[HSE06-D3(BJ)//r2SCAN+rVV10] chlorine-terminated Si(110) surface, reaction Ge2H6(g) + Cl* → GeH3* + GeH3Cl(g) (exchange with a surface group; the two bonds swap partners) at a surface Si atom, 1.25 nm² surface cell (remark: not checked against measurements; includes the strain of a crowded layer): precursor-state adsorption energy before reaction (negative = bound) = -0.34 eV, reaction energy from separated reactants to separated products = 0.14 eV